r2SCAN+rVV10 gives Ac2SiCl2 in No. 164 a mean atomic volume of 31.4 Å^3/atom.